At the r²SCAN with HSE06 band edges level, Tm on Zn's site in BeZnGe2As4 in I-4 (in the growth that favours it most) (remark: further charges may be stable) shows an energy of formation for net charge +1 with the electron chemical potential at the VBM of 2.13 eV and an energy of formation for net charge -1 with the electron chemical potential at the VBM of 4.80 eV.
At the r2SCAN level, the (104) surface of Mn3CoAl4 in P4/mmm (ending in Mn3CoAl4 over Mn3CoAl4) shows a sphere-integrated magnetic moment of the topmost manganese atoms of 3.68 Bohr magnetons and a sphere-integrated magnetic moment of the topmost cobalt atoms of 1.04 Bohr magnetons.
At the r2SCAN level, the (0001) surface of YScZn2Sn2 in P63/mmc (ending in half a plane of Y over Sn) shows a specific surface energy of 1.28 J/m².
According to HSE06, GeSbSe in Pnna has a calculated energy band gap of an isolated layer of 2.49 eV.
According to r²SCAN with HSE06 band edges, the point defect O_i in CaGeO3 in P-1, no. 2 has a trap level E_t − E_v (0/1+) of 1.28 eV, a trap depth E_c − E_t (0/1+) of 3.95 eV, a trap level E_t − E_v (2-/0) of 2.77 eV and a trap depth E_c − E_t (2-/0) of 2.46 eV.
According to r2SCAN, an isolated Sn solute atom in hexagonal Mn3Ge in P6_3/mmc, no. 194 (remark: it replaces Ge) has a heat of solution ΔH_sol at the solubility limit of 0.28 eV and a ΔV on adding the solute of 11.4 Å³ per solute atom.
According to r²SCAN with HSE06 band edges, Fe on Sc's site in CaAgScS3 in P21/m has a zero-phonon line for electron capture in charge state 0 of 1.01 eV, a reorganisation energy λ for electron capture by a centre of charge 0 of 0.41 eV, a mean phonon energy ħω for electron capture at q = 0 of 29 meV, a lower-bound estimate of the Huang–Rhys parameter S for electron trapping in charge state 0 of 14.1, a classical NMP barrier (e⁻ capture, initial charge state 0) of 0.22 eV and an emission peak energy for radiative electron capture in charge state 0 of 0.60 eV.
According to r2SCAN, the Ga2SrSb2O7 (01-12) surface in R32, no. 155 (terminated by half a layer of O over Sb, from the bulk band edges) has an electron affinity (EA) of 2.66 eV.
At the r2SCAN level, a random alloy of LaRu0.5Pt1.5 in Fd-3m shows a mixing enthalpy of -39.1 meV per atom, a mixing enthalpy interaction parameter of -0.313 eV per shared site, a net spin magnetization of 0.00 μ_B/atom, a crystallographic density D_x of 13.6 g/cm³ and a volume expansion relative to Vegard's rule of -0.4 %.
At the r2SCAN level, the point defect V_Nb^{0} in monoclinic wolframite NbScO4 (Nb-rich) shows an E_f (unrelaxed) of 19.14 eV and a change in total magnetic moment of 1 Bohr magnetons.
According to r2SCAN, a neutral Ti vacancy in Ti2Ir9Zn in P4/mmm (Ti-rich) has a formation energy E_f of 5.65 eV.
At the HSE06 level, the Al2SrO4 (001) surface in C2, no. 5 (terminated by Al over O, from the bulk band edges) shows an electron affinity (EA) of 1.74 eV.
At the r2SCAN level, the delafossite AlCuO2 (01-12) surface in R-3m, no. 166 (terminated by O over CuAl) shows a shift of the outer O atoms toward the vacuum, relative to the slab midplane of -0.04 angstrom.
At the r2SCAN level, the point defect V_Ge^{0} in TiSi2-type TiGe2 (Ge-rich) shows an E_f (unrelaxed) of 1.84 eV and a change in total magnetic moment of 0.0 Bohr magnetons.
At the r2SCAN level, electron self-trapping in WSr3N4 in Pmn2_1, no. 31 (remark: no self-trapped carrier was found) shows a self-trapping energy of 0.00 eV.
According to r²SCAN with HSE06 band edges, the point defect Ca_La in double perovskite MgLa2GeO6 has a FWHM at 300 K of the luminescence from electron capture by a centre of charge 0 of 0.70 eV.
According to CCSD(T) embedded in RPA+, O migration by the interstitial mechanism in CaF2 (fluorite-type, charge 0) (remark: this method missed its lab check) has a migration energy barrier for 3D percolation of 0.66 eV.
According to r2SCAN, H_i-N_O in C-type Sc2O3 has a metastable trap level E_t − E_v (3+/4+) of 0.22 eV, a metastable trap level E_t − E_v (2+/3+) of 0.58 eV, a metastable trap level E_t − E_v (1+/2+) of 0.72 eV, a metastable trap level E_t − E_v (0/1+) of 0.37 eV and a metastable trap level E_t − E_v (2-/1-) of 2.71 eV.
At the r²SCAN+rVV10 level, a randomly mixed alloy of Ag0.067Pb0.933Se in Fm-3m, no. 225 shows a formation enthalpy of -0.61 eV per atom.
According to r²SCAN with HSE06 band edges, the point defect V_Tb in Tb3WO9B in P6_3, no. 173 (in the growth that favours it most) (remark: further charges may be stable) has an energy of formation for net charge +2 with the electron chemical potential at the VBM of 2.98 eV, an energy of formation for net charge +1 with the electron chemical potential at the VBM of 4.41 eV, an energy of formation for net charge 0 with the electron chemical potential at the VBM of 5.94 eV, an energy of formation for net charge -1 with the electron chemical potential at the VBM of 7.43 eV, an energy of formation for net charge -2 with the electron chemical potential at the VBM of 9.02 eV and an energy of formation for net charge -3 with the electron chemical potential at the VBM of 11.11 eV.
According to r2SCAN, the (10-11) surface of AlTi4N3 in P63/mmc (ending in AlTi over N and, on the other side, ending in Ti over TiN) has a mean specific surface energy of 2.82 J/m² and a mean tensile surface stress τ (in-plane average) of 0.9 N/m.
At the r²SCAN+U level, the VTaO4 (001) surface in C2/m, no. 12 (terminated by 2 O over VO) shows a shift of the outer O atoms toward the vacuum, relative to the slab midplane of 0.00 angstrom.
According to r2SCAN, the tetragonal SnTiO3 (110) surface (terminated by half a layer of O over TiSnO, from the bulk band edges) has an electron affinity (EA) of 4.32 eV.
At the r²SCAN with HSE06 band edges level, the point defect Rb_i in PdRb2F6 in Fm-3m, no. 225 (remark: further charges may be stable) shows an unpaired-electron count n_unp at a net charge of +1 of 0.00 and an unpaired-electron count n_unp at a net charge of 0 of 1.
At the r²SCAN+rVV10 level, a randomly mixed alloy of LaP0.244Sb0.756 in Fm-3m, no. 225 shows an atomic volume of 33.0 Å^3/atom.
According to r2SCAN, the Ga2CuRh (001) surface in Cmme, no. 67 (terminated by half a layer of Cu over Ga) has a shift of the outer Cu atoms toward the vacuum, relative to the slab midplane of -0.22 angstrom.
At the r²SCAN+rVV10 level, the zinc-blende HgTe (111) surface (terminated by Te over Hg and, on the other side, terminated by Hg over Te) shows a mean specific surface energy of 0.58 J/m² and a mean tensile surface stress τ (in-plane average) of -0.7 N/m.
At the HSE06 level, the point defect F_O in xenotime-type HoAsO4 (remark: 4f levels left out) shows a trap level E_t − E_v (1-/1+) of 3.68 eV and a trap depth E_c − E_t (1-/1+) of 2.40 eV.
At the HSE06 level, Sb_Sn-F_O in tetragonal rutile SnO2 shows a binding energy of the complex (> 0 is attractive) for Fermi level at the valence band maximum of -0.62 eV, a binding energy of the complex (> 0 is attractive) for Fermi level in the middle of the gap of -0.62 eV, a binding energy of the complex (> 0 is attractive) for Fermi level at the conduction band minimum of -0.62 eV and a binding energy of the complex (> 0 is attractive) for neutral pair from neutral constituents of -0.62 eV.
According to HSE06, the MoBaO4 (010) surface in C2/m, no. 12 (terminated by 2 O (out of MoO2) over Mo (out of MoO2) and Ba, from the bulk band edges) has a valence band maximum below the vacuum level of 8.54 eV.
According to HSE06, Sr_Hf-La_Zr in ZrHfO4 in Pc, no. 7 (an ordered alloy) has a binding energy of the complex (> 0 is attractive) for La_Zr^{0} + Sr_Hf^{0} → (La_Zr-Sr_Hf)^{0} of 0.38 eV, a binding energy of the complex (> 0 is attractive) for La_Zr^{1-} + Sr_Hf^{0} → (La_Zr-Sr_Hf)^{1-} of 0.33 eV and a binding energy of the complex (> 0 is attractive) for La_Zr^{1-} + Sr_Hf^{2-} → (La_Zr-Sr_Hf)^{3-} of -0.17 eV.
According to r2SCAN, the (110) surface of Ta2MoO6 in C2/m (ending in O over O and Ta) has a sphere-integrated magnetic moment of the topmost molybdenum atoms of 2.00 Bohr magnetons.